| Compound | Space group | Case | Method | Remark | Result |
|---|---|---|---|---|---|
| CaTi2O4 | Cmcm | Cu substituting for Ca, 1 in 6 | HISS | - | average DOS within approximately ±0.4 eV of the Fermi level 0.117 states/eV per atom |
| AuGaZr | - | thin film exposing the (11-20) face, approx. thickness 9 Å, Cu instead of the outermost Au | HSE | - | WF 4.2 eV |
| AgCl6Cs2Ga(110) surface | Fm-3m, #225 | 14.3-Å-thick slab | HSE | - | ionization energy 7.4 eV |
| InGaAl2P4 | P2221 | Se substituting for P (next to 4 Al), 1 in 16 | SevenNet-l3i5+D3(BJ) (machine-learned potential) | - | substitutional energy -0.5 eV |
| BRu | P-6m2, #187 | - | WC | - | average DOS within approximately ±0.2 eV of the Fermi level 0.278 states/eV per atom; mean magnitude of the group velocity on the Fermi surface 6.572 10⁵ m/s |
| Yb4Bi3 | I-43d | neutral Xe interstitial, 28-atom cell | HSE | - | average DOS within approximately ±0.4 eV of the Fermi level 0.497 states/eV per atom |
| InO4Ta | Pnc2, #30 | neutral Ta-on-In antisite, supercell size: 24 atoms | WC | doubtful: the moment doesn't fit the electron count, so bands are partly filled on this k-mesh | computed widest band gap in the vicinity of the Fermi level 3.364 eV; computed occupied-unoccupied gap 0.000 eV |
| BaInIrZn | R3m, #160 | Cd atom occupying a Zn lattice site, substitution level 1/8 | GGA-PBEsol | - | average DOS within approximately ±0.4 eV of the Fermi level 0.588 states/eV per atom |